We ran DFT (r2SCAN) on Ca2IrC (P4/mmm) and found that its formation energy is -0.32 eV per atom.